r²SCAN+D3(BJ) run on Mg2SiSe4 (Fd-3m) finished: softest optical mode frequency at q = 0 (negative if unstable) = 75.32 1/cm, birefringence n∥ − n⊥ relative to the optic axis = 0.000
PET-OMAD-S (machine-learned potential) run on ZrSi2C3 (I-4m2) finished: softest optical mode frequency at q = 0 (negative if unstable) = 173.2 1/cm
SevenNet-0 (machine-learned potential) run on MoIrCuAl3 (P2/m) finished: softest optical mode frequency at q = 0 (negative if unstable) = 76.13 1/cm
SevenNet-l3i5 (machine-learned potential) run on Ti2RuPtGa2 (P-6m2) finished: softest optical mode frequency at q = 0 (negative if unstable) = -63.12 1/cm